Calculated properties

r2SCAN+U predicts that ZnCrSnF6 in Cc, no. 9 has an elastic constant (C11) of 50.8 GPa, an elastic constant (C12) of 22.2 GPa, an elastic constant (C13) of 19.3 GPa, an elastic constant (C22) of 37.8 GPa, an elastic constant (C23) of 16.1 GPa and an elastic constant (C33) of 31.2 GPa. r2SCAN gives CaP3O9 in C2221 an elastic constant (C11) of 110 GPa, an elastic constant (C12) of 49.0 GPa, an elastic constant (C13) of 21.8 GPa, an elastic constant (C22) of 102 GPa, an elastic constant (C23) of 12.5 GPa and an elastic constant (C33) of 95.9 GPa. r2SCAN predicts that LaMg2Ru in Cmcm has an elastic constant (C11) of 83.2 GPa, an elastic constant (C12) of 22.1 GPa, an elastic constant (C13) of 45.4 GPa, an elastic constant (C22) of 84.6 GPa, an elastic constant (C23) of 37.5 GPa and an elastic constant (C33) of 60.8 GPa. r2SCAN+rVV10 gives Al(HPO4)(H2PO4)·H2O in P2_1/c, no. 14 an elastic constant (C44) of 46.2 GPa, an elastic constant (C55) of 27.5 GPa, an elastic constant (C66) of 41.7 GPa, an elastic constant (C15) of -9.4 GPa, an elastic constant (C25) of -4.8 GPa and an elastic constant (C35) of -18.3 GPa. r2SCAN+rVV10 gives RbGdTe4 in P4/nbm, no. 125 an elastic constant (C11) of 63.8 GPa, an elastic constant (C12) of 36.6 GPa, an elastic constant (C13) of 13.1 GPa, an elastic constant (C33) of 39.4 GPa, an elastic constant (C44) of 14.0 GPa and an elastic constant (C66) of 42.1 GPa. r2SCAN+U gives VMoO2 in Pc, no. 7 an elastic constant (C11) of 394 GPa, an elastic constant (C12) of 114 GPa, an elastic constant (C13) of 123 GPa, an elastic constant (C22) of 197 GPa, an elastic constant (C23) of 79.2 GPa and an elastic constant (C33) of 238 GPa. r2SCAN predicts that LiTaF6 in R-3 has an elastic constant (C11) of 31.4 GPa, an elastic constant (C12) of -11.9 GPa, an elastic constant (C13) of 10.5 GPa, an elastic constant (C33) of 58.6 GPa, an elastic constant (C44) of 23.6 GPa and an elastic constant (C14) of -6.8 GPa. r2SCAN gives SmNiP in P6_3/mmc, no. 194 an elastic constant (C11) of 231 GPa, an elastic constant (C12) of 96.9 GPa, an elastic constant (C13) of 90.3 GPa, an elastic constant (C33) of 156 GPa and an elastic constant (C44) of 68.1 GPa. r2SCAN gives HfTaN3 in Pnma an elastic constant (C44) of 112 GPa, an elastic constant (C55) of 121 GPa and an elastic constant (C66) of 136 GPa. r2SCAN+rVV10 gives Ba2HgS5 in Pnma, no. 62 an elastic constant (C11) of 86.4 GPa, an elastic constant (C12) of 23.6 GPa, an elastic constant (C13) of 30.8 GPa, an elastic constant (C22) of 53.6 GPa, an elastic constant (C23) of 20.0 GPa and an elastic constant (C33) of 55.6 GPa. r2SCAN gives ScMgRhIr in F-43m, no. 216 an elastic constant (C11) of 242 GPa, an elastic constant (C12) of 111 GPa and an elastic constant (C44) of 79.2 GPa. r2SCAN gives Ti8C3N2 in C2/m, no. 12 an elastic constant (C11) of 392 GPa, an elastic constant (C12) of 86.8 GPa, an elastic constant (C13) of 85.6 GPa, an elastic constant (C22) of 379 GPa, an elastic constant (C23) of 86.8 GPa and an elastic constant (C33) of 344 GPa.